Simulation summary

gas-phase dissociative ionization e⁻ + SiH2(NHtBu)2 → SiH2(NHtBu)⁺ + NHtBu + 2 e⁻ by ωB97M-V//ωB97X-D3(BJ) (remark: not checked against measurements) -> thermochemical threshold energy at 0 K 10.47 eV
gas-phase dissociative ionization e⁻ + InMe(OH2) → InMe + H2O⁺ + 2 e⁻ by PBE0-D3(BJ)//ωB97X-D3(BJ) (remark: not checked against measurements) -> thermochemical threshold energy at 0 K 12.62 eV
gas-phase electron–SnCl4(PH3) collision process yielding the SnCl3(PH3)⁺ fragment ion, a neutral Cl atom and 2 free electrons by r2SCAN-D4//ωB97X-D3(BJ) (remark: not checked against measurements) -> thermochemical threshold energy at 0 K 10.42 eV
gas-phase dissociative ionization e⁻ + Et2O → CH3CHOCH2CH3⁺ + H + 2 e⁻, parent molecule: diethyl ether by PBE0-D3(BJ)//ωB97X-D3(BJ) -> thermochemical threshold energy at 0 K 10.01 eV
electron ionization of gaseous W(CO)(NH3) with neutral loss of W(CO) to leave NH3⁺ and 2 free electrons by PBE0-D3(BJ)//ωB97X-D3(BJ) (remark: not checked against measurements; a ground state's spin is unsure) -> thermochemical threshold energy at 0 K 11.23 eV
gas-phase electron–SiFBrI2 collision process yielding the SiFBrI⁺ fragment ion, a neutral I atom and 2 free electrons by r2SCAN-D4//ωB97X-D3(BJ) (remark: not checked against measurements) -> thermochemical threshold energy at 0 K 10.77 eV
gas-phase Y(SH)2⁺ production via e⁻ + Y(SH)3 → Y(SH)2⁺ + SH + 2e⁻ by r2SCAN-D4//ωB97X-D3(BJ) (remark: not checked against measurements) -> thermochemical threshold energy at 0 K 10.18 eV
gas-phase dissociative electron attachment e⁻ + TaCpCl4 → TaCl4 + Cp⁻ by r2SCAN-D4//ωB97X-D3(BJ) (remark: not checked against measurements) -> thermochemical threshold energy at 0 K 1.05 eV